According to r²SCAN+rVV10, the reaction O-H* + Hf(OMe)4 → O-Hf(OMe)3* + MeOH (first ligand exchange) on hydroxylated monoclinic HfO2(-111), with 2.3 terminal OH and 2.3 bridging OH per nm² (1.31 nm² cell) (remark: not checked against measurements) has an adsorption energy before reaction (negative if bound) of -4.21 eV, a reaction energy from separated reactants to separated products of -2.61 eV, a reaction energy for the lowest-energy site found, between separated reactants and separated products of -3.05 eV, a reaction energy ΔE, separated reactants → adsorbed products (before desorption) of -3.62 eV and an energy required to desorb the gaseous product of 1.01 eV.

At the HSE06-D3(BJ)//r²SCAN+rVV10 level, the reaction SiH2Cl2(g) → SiH2Cl* + Cl* (dissociative adsorption) at the two atoms of one dimer (bare Si and bare Si) on otherwise H-covered Si0.25Ge0.75(001)-2×1 (2.51 nm² cell) (remark: not checked against measurements; one random arrangement of the alloy) shows an adsorption energy before reaction (negative if bound) of -0.60 eV and an E<sub>rxn</sub> (product vs. separated reactants) of -2.53 eV.

According to r²SCAN+rVV10, the ligand transfer O* + SOCl2 → O-SOCl* + Cl*, which hands Cl to a top Mg atom (originally bonded to 5 O) on bare (100) facet of MgO (in-plane supercell area: 1.41 nm2) (remark: not checked against measurements) has an adsorption energy before reaction (negative if bound) of -1.88 eV and a reaction energy ΔE = E(product) − E(separated reactants), most favorable site found of -1.49 eV.

At the r²SCAN+rVV10 level, the reaction SnCl4(g) + H* → SnCl3* + HCl(g) (exchange with a surface group; the two bonds swap partners) at a surface Si atom on Si(111) with hydrogen termination (computational cell spanning 1.15 nm^2) (remark: not checked against measurements) shows a reactant adsorption energy (negative if bound) of -0.33 eV.

According to r²SCAN+rVV10, the reaction O-H* + Hf(OMe)4 → O-Hf(OMe)3* + MeOH (first ligand exchange) on hydroxylated α-Al<sub>2</sub>O<sub>3</sub>(0001) surface (15.3 bridging OH nm⁻²) (1.37 nm² simulation cell) (remark: not checked against measurements) has an adsorption energy before reaction (negative if bound) of -2.06 eV, a reaction energy from separated reactants to separated products of -1.54 eV, a reaction energy for the lowest-energy site found, between separated reactants and separated products of -1.65 eV, a reaction energy ΔE, separated reactants → adsorbed products (before desorption) of -2.33 eV and an energy required to desorb the gaseous product of 0.80 eV.

At the RPBE//r²SCAN+rVV10 level, the reaction SiH3CH3(g) → SiH2CH3* + H* (dissociative adsorption) at the two atoms of one dimer (bare Ge and bare Ge) on otherwise chlorine-covered germanium (001)-(2×1) surface (2.56 nm² simulation cell) (remark: not checked against measurements) shows an adsorption energy before reaction (negative if bound) of 0.03 eV and an E<sub>rxn</sub> (product vs. separated reactants) of -0.83 eV.

At the RPBE//r²SCAN+rVV10 level, the reaction O-Si(nPr)(OMe)2* + H2O → O-Si(nPr)(OH)(OMe)* + MeOH (co-reactant's ligand exchange; following O-H* + Si(nPr)(OMe)3 → O-Si(nPr)(OMe)2* + MeOH; the grafted Si is bonded to one O of the surface) on amorphous SiO<sub>2</sub> surface bearing 4.1 OH groups per nm² (1.45 nm² simulation cell) (remark: not checked against measurements; one patch of a glass that a learned potential made) shows an adsorption energy before reaction (negative if bound) of 0.06 eV, a reaction energy from separated reactants to separated products of 0.08 eV, a reaction energy for the lowest-energy site found, between separated reactants and separated products of 0.17 eV, a reaction energy ΔE, separated reactants → adsorbed products (before desorption) of 0.16 eV and an energy required to desorb the gaseous product of -0.09 eV.

At the r²SCAN+rVV10 level, the reaction SiH3CH3(g) → SiH2CH3* + H* (dissociative adsorption) at the two atoms of one dimer (bare Ge and bare Ge) on adsorbate-free Si<sub>0.75</sub>Ge<sub>0.25</sub>(001)-(2×1) with its in-plane lattice constrained to that of Si (−1.0%) (2.36 nm² simulation cell) (remark: not checked against measurements; one random arrangement of the alloy) shows an adsorption energy before reaction (negative if bound) of -0.55 eV and an E<sub>rxn</sub> (product vs. separated reactants) of -1.68 eV.

At the HSE06-D3(BJ)//r²SCAN+rVV10 level, the reaction SiH4(g) → SiH3* + H* (dissociative adsorption) at two neighbouring atoms of a step's edge (bare C and bare C) on stepped 4H-SiC(0001) surface with bilayer steps, H-terminated except at the reaction site (2.62 nm² simulation cell) (remark: not checked against measurements) shows an adsorption energy before reaction (negative if bound) of -0.31 eV and an E<sub>rxn</sub> (product vs. separated reactants) of -4.21 eV.

According to rev-vdW-DF2//r²SCAN+rVV10, the etch step (*N)2(*NH)Si(SH) + H2O(g) → (*N)2(*NH)Si(OH) + H2S(g) (H2O replacing SH) on NH<sub>2</sub>/NH-terminated β-Si<sub>3</sub>N<sub>4</sub>(0001) (6.0 NH<sub>2</sub>/nm², 6.0 NH/nm²) (lateral cell size: 1.50 nm²) (remark: not checked against measurements) has a reactant adsorption energy (negative if bound) of -0.39 eV, a reaction energy from separated reactants to separated products of -0.60 eV, an energy of the adsorbed products relative to the separated reactants of -0.93 eV and an E<sub>des</sub> of the gaseous product of 0.33 eV.

According to HSE06-D3(BJ)//r²SCAN+rVV10, the etch step *NH + HCl(g) → Cl (on 1 Ga) + *NH-H (HCl splitting its H-Cl bond) on GaN(10-10), with one F on each top Ga and one H on each top N (0.99 nm² cell) (remark: not checked against measurements) has a reactant adsorption energy (negative if bound) of -0.48 eV and an energy of reaction (infinitely separated reactants to product) of 0.95 eV.

At the rev-vdW-DF2//r²SCAN+rVV10 level, the ligand transfer F* + Sn(acac)2 → acac* + SnF(acac), which hands acac to a top Al atom (originally bonded to 4 F and 2 O) on amorphous AlOF (in-plane supercell area: 1.39 nm2) (remark: not checked against measurements; one site of one small amorphous model; the starting site has a lower form) shows an adsorption energy before reaction (negative if bound) of -1.62 eV, a reaction energy before product desorption, relative to the separated reactants of 0.50 eV and an energy of reaction from isolated reactants to desorbed products, with the surface in its most stable structure found of -0.81 eV.

At the HSE06-D3(BJ)//r²SCAN+rVV10 level, the reaction Ge2H6(g) → GeH3* + GeH3* (dissociative adsorption; the two halves go to facing atoms of two dimer rows) at whichever two nearby dimer atoms give the lowest path (bare Ge and bare Ge) on clean Ge-terminated Si(001)-(2×1) (2.36 nm² simulation cell) (remark: not checked against measurements) shows an adsorption energy before reaction (negative if bound) of -0.81 eV, an E<sub>rxn</sub> (product vs. separated reactants) of -1.65 eV and an E<sub>rxn</sub> at the most stable site found (product vs. separated reactants) of -2.21 eV.

At the HSE06-D3(BJ)//r²SCAN+rVV10 level, the reaction SiHCl3(g) → SiHCl2* + Cl* (dissociative adsorption) at the two atoms of one dimer (bare Si and bare Si) on Si(001)-(2×1):H with one As atom in the nearest like top-layer position not directly bonded to the reaction site, which is itself not part of the H coverage (As with no H attached, in-plane cell area 2.36 nm2) (remark: not checked against measurements) shows an adsorption energy before reaction (negative if bound) of -0.54 eV and an E<sub>rxn</sub> (product vs. separated reactants) of -2.65 eV.

At the r²SCAN+rVV10 level, the reaction AlCl3 → AlCl2* + Cl* (dissociative adsorption) on unpassivated Ir(111) surface (1.02 nm² simulation cell) (remark: not checked against measurements) shows an adsorption energy before reaction (negative if bound) of -2.27 eV, an E<sub>rxn</sub> (product vs. separated reactants) of -2.05 eV and an E<sub>rxn</sub> at the most stable site found (product vs. separated reactants) of -2.26 eV.